r²SCAN+D3(BJ) gives GaAlAs2 (P3m1, #156) (keeping the GaAlP2 lattice) an effective mass of electrons of 0.31 m_0.